Simulation summary

We ran r2SCAN+rVV10 with HSE06 band edges on Mo(110) (Im3̄m)/HfSiO₄(101) (I4₁/amd), lattice match 2 (remark: this method failed a lab check: a barrier's change between two metals on one substrate) and found that its electron barrier is 3.10 eV and its hole barrier is 4.19 eV.
We ran r2SCAN+rVV10 with HSE06 band edges on C2/m TaSb2(20-1) on P63mc AlN(11-20) (remark: this method failed a lab check: a barrier's change between two metals on one substrate) and found that its electron barrier is 2.80 eV and its hole barrier is 2.84 eV.
When Ag(100) (Fm3̄m)/KHgF₃(100) (Pm3̄m) is calculated with r2SCAN+rVV10 with HSE06 band edges (remark: this method failed a lab check: a barrier's change between two metals on one substrate), the electron barrier is 0.899 eV and the hole barrier is 1.27 eV.
When Fm-3m ScS(100) on F-43m GaSb(110) is calculated with r2SCAN+rVV10 with HSE06 band edges (remark: this method failed a lab check: a barrier's change between two metals on one substrate), the electron barrier is 0.821 eV and the hole barrier is -0.207 eV.
When Nb₂B₃(010) (Cmcm)/KTaO₃(110) (Pm3̄m) is calculated with r2SCAN+rVV10 with HSE06 band edges (remark: this method failed a lab check: a barrier's change between two metals on one substrate), the electron barrier is -0.0415 eV and the hole barrier is 3.47 eV.
When Pm-3m NiAl(111) on P-31m CaSb2O6(10-11) is calculated with r2SCAN+rVV10 with HSE06 band edges (remark: this method failed a lab check: a barrier's change between two metals on one substrate), the electron barrier is 0.437 eV and the hole barrier is 4.37 eV.
We ran r2SCAN+rVV10 with HSE06 band edges on NbC(100) (Fm3̄m)/AlSb(100) (F4̄3m) (remark: this method failed a lab check: a barrier's change between two metals on one substrate) and found that its electron barrier is 1.25 eV and its hole barrier is 0.305 eV.
We ran r2SCAN+rVV10 with HSE06 band edges on NdGa₂(0001) (P6/mmm)/AlSb(111)A (F4̄3m), lattice match 4 (remark: this method failed a lab check: a barrier's change between two metals on one substrate; 4f levels left out) and found that its electron barrier is 0.561 eV and its hole barrier is 0.993 eV.
When P63/mmc Ti(0001) on P-4m2 CdZnTe2(100) [zincblende (110)] is calculated with r2SCAN+rVV10 with HSE06 band edges (remark: this method failed a lab check: a barrier's change between two metals on one substrate), the electron barrier is 0.834 eV and the hole barrier is 0.695 eV.
We ran r2SCAN+rVV10 with HSE06 band edges on Fm-3m Pt(100) on I41/amd HfSiO4(110) (remark: this method failed a lab check: a barrier's change between two metals on one substrate) and found that its electron barrier is 2.97 eV and its hole barrier is 4.32 eV.
When CrB(010) (Cmcm)/ZnSe(110) (F4̄3m) is calculated with r2SCAN+rVV10 with HSE06 band edges (remark: this method failed a lab check: a barrier's change between two metals on one substrate), the electron barrier is 0.671 eV and the hole barrier is 1.67 eV.
We ran r2SCAN+rVV10 with HSE06 band edges on the La₂O₃(0001)/Rh(111) interface and found that its electron barrier is 2.84 eV.